Q: What does PET-OMAD-S (machine-learned potential) give for Zn2In2MgSr in P-3m1?
A: The Hill-averaged shear modulus G_H is 16.24 GPa, the Hill-averaged Young's modulus is 43.19 GPa, the second-order elastic constant C11 is 81.41 GPa, the second-order elastic constant C12 is 45.77 GPa, the second-order elastic constant C13 is 20.78 GPa and the second-order elastic constant C33 is 58.43 GPa.